DFT results

compound	space group	case	theory	result	expt.
Ba4Sr4Ca4H5F19	P-42m	-	HSE06	calculated bandgap 4.1 eV	-
BaLuGaTaN3	Cmcm	-	r2SCAN	net magnetic moment μ 0.0 μB per atom	-
AgZn2AlO4	Pmn21	-	r2SCAN	rigidity modulus 37 GPa; Young's modulus (Y) 102 GPa	-
Ba$_{5}$Sn$_{2}$O$_{9}$	C2, No. 5	-	HSE06	calculated bandgap 4.3 eV	-
Na3Ga3As4O12	I-43d	neutral Ga vacancy, Ga-rich	r2SCAN	ΔE$_{f}$ 7.9 eV	-
Ti2Fe3Zn	P-3m1	-	r2SCAN	rigidity modulus 64 GPa; Young's modulus (Y) 164 GPa	-
ordered GaSb$_{0.2}$As$_{0.8}$	I$\bar{4}$, No. 82	-	evGW0	calculated bandgap 1.4 eV	-
LaF$_{3}$	P6$_{3}$/mmc, No. 194	-	HSE06	calculated bandgap 7.9 eV	LaF3 (P-3c1): band gap 10.0 eV (approximate value)